Calculated properties

crystal  symmetry  case  measured  theory  remark  result
CaLaIrZn  Amm2  -2.25% uniaxial strain along [001]  -  r2SCAN  -  density of states within about 0.2 eV of the Fermi level 0.607 states/eV per atom; mean Fermi velocity 3.829 10⁵ m/s; energy relative to the unstrained cell 2.232 meV/atom; uniaxial stress, positive in tension -1.400 GPa
ZnAl3AsSe4  P1  -  -  PET-MAD-S 1.6+D3(BJ) (machine-learned potential)  without LO-TO splitting  highest zone-center phonon frequency 387 cm⁻¹
C3Se8  P-1  at 0.5 GPa  -  rev-vdW-DF2  -  volume 22 Å³ per atom
Tl2SiS3  C2/m  on the lattice of Cs2SiS3  unstrained Tl2SiS3 (P-1): band gap = 2.6 eV  HSE06  -  theoretical smallest direct gap 3.374 eV
trigonal HfSn₂PtS₈  #156  +3.6% biaxial strain in the (0001) plane  -  r2SCAN+rVV10  -  strain normal to the (0001) plane -3.089 %
orthorhombic Pt₂FeSi  #69  -  -  PET-OMat-S (machine-learned potential)  -  formation energy -0.4 eV per atom
tetragonal ordered Zn₀.₂₅Cd₀.₅Hg₀.₂₅S  #121  -  -  PET-OMat-S (machine-learned potential)  -  bulk modulus 56 GPa
orthorhombic Ta₃Rh₅  #65  +1.2% biaxial strain in the (010) plane  -  PET-OMat-S (machine-learned potential)  -  volume 16 Å³ per atom